Computed values

According to r2SCAN, Ni3RhZn4 (space group Pmmm) has a n(Ni 3d) per atom summed over filled states of 9.1, a centroid of the occupied Ni 3d PDOS (EF = 0) of -1.68 eV, a n(Rh 4d) per atom summed over filled states of 8.8, a centroid of the occupied Rh 4d PDOS (EF = 0) of -2.47 eV, a n(Zn 3d) per atom summed over filled states of 10 and a centroid of the occupied Zn 3d PDOS (EF = 0) of -7.28 eV. At the r2SCAN level, V6Mo5Si (space group Immm) shows a CIELAB lightness L* of 81, a CIE 1976 a* coordinate of 2, a color parameter b* of 2 and a CIELAB chroma of 3. At the r2SCAN level, BaCuRuF7 (space group Cc) shows an electron effective mass mn* (density of states) of 13 m_e, a conduction band effective density of states Nc at 300 K of 1.2e+21 per cm³, an energy difference from the first conduction band to the next with the same spin of 0.00 eV, an energy separation to the opposite-spin conduction band minimum of 1.39 eV, a hole effective mass of 41 m_e and a hole density-of-states effective mass of 14 m_e. At the r2SCAN+U level, EuMoF6 (space group R-3) shows a ρλ along the worst axis of 256 ×10⁻¹⁶ Ω m² and a transport spin polarization Pt of 100 %. According to r2SCAN+rVV10, Rb3AsSe16 (space group Fd-3) has an E_hull of 0.0 meV/atom, a cohesive energy per atom of 2.85 eV/atom and a volumetric mass density of 4.58 g cm⁻³. At the r2SCAN+rVV10 level, C12H2F8N2S4 (space group P21/c) shows a hole effective mass along the b axis of 3.3 m_e, a hole eff. mass (4° from bc-plane normal) of 14 m_e and a hole effective mass mh* at 4° from [001] of 36 m_e. According to r2SCAN+rVV10, RuC4O4F6 (space group P-1) has an electric field gradient Vzz at Ru of 15.5 ×10²¹ V/m², an asymmetry parameter of the electric field gradient at Ru of 0.33, a modulus of the ruthenium nuclear quadrupole coupling e²Qq/h of 172 MHz and a maximum ruthenium nuclear quadrupole resonance (NQR) frequency of 50.7 MHz. At the r2SCAN level, the 121Sb Mössbauer parameters of BaSbTeO6 (space group P312) shows an isomer shift (IS) at the Sb site relative to InSb of 7.29 mm/s, a Mössbauer quadrupole coupling of antimony of -1.34 mm/s, an electric field gradient Vzz at Sb of 3.06 ×10²¹ V/m² and an asymmetry parameter of the electric field gradient at Sb of 0.00. According to HSE06, CsCdBr2F (space group P4/mmm) has a calculated bandgap of 2.84 eV. According to r2SCAN, TaW5Mo2 (space group Pbam) has an imaginary part of the interband dielectric function at 0.5 eV of 28, an imaginary part of the interband dielectric function at 0.75 eV of 23, an imaginary part of the interband dielectric function at 1 eV of 26, an imaginary part of the interband dielectric function at 1.25 eV of 31, an imaginary part of the interband dielectric function at 1.5 eV of 32 and an imaginary part of the interband dielectric function at 2 eV of 22. At the r2SCAN+rVV10 level, Cs2SnBr5Cl (space group I4mm) shows a n(Cs 5p) per atom summed over filled states of 6.0, a centroid of the occupied Cs 5p PDOS (E_VBM = 0) of -6.43 eV, a n(Sn 5s) per atom summed over filled states of 1.1, a centroid of the occupied Sn 5s PDOS (E_VBM = 0) of -7.41 eV, a n(Sn 5p) per atom summed over filled states of 1.9 and a n(Br 4p) per atom summed over filled states of 5.4. At the r2SCAN+rVV10 level, Fe(BC4N4)2·2H2O (space group I-42d) shows a m* of holes parallel to the (001) plane of 7.4 m_e and a c-axis hole effective mass of 24 m_e. According to r2SCAN, Sc2Au3In (space group P-3m1) has a spectral width of the hyperbolic regime of 0.00 eV and an avg. Im ε_inter for λ from 800 to 2500 nm of 42. At the r2SCAN level, Ba4AgGa3 (space group Pmm2) shows a magnetization of 0.024 T and a spin polarization ratio at the Fermi level of 2 %. According to r2SCAN, La3Rh2Pd2Ge4 (space group Immm) has an imaginary part of the interband dielectric function at 0.5 eV of 72, an imaginary part of the interband dielectric function at 0.75 eV of 46, an imaginary part of the interband dielectric function at 1 eV of 34, an imaginary part of the interband dielectric function at 1.25 eV of 22, an imaginary part of the interband dielectric function at 1.5 eV of 17 and an imaginary part of the interband dielectric function at 2 eV of 9.8. At the r2SCAN level, Ba2SrTeO6 (space group Fm-3m) shows a V/N of 15.9 Å³ per atom.